gaseous dmap, name: 1-dimethylamino-2-propoxyl radical by ωB97X-D3(BJ) -> longest C-N bond length 1.451 Å